Simulation summary

Task: estimate the r²SCAN on HSE06 geometries result for substitutional molybdenum on the aluminum site in wurtzite AlN (charge +1, spin 1, about C3v symmetry, nucleus: N with 3 Al at 1.91 Å and 1 Mo at 2.06 Å, 2.06 Å from the atom with the most spin).
Answer: ¹⁴N nuclear quadrupole coupling constant 0.80 MHz and N↑ − N↓ in the atom's Voronoi cell 0.088 electrons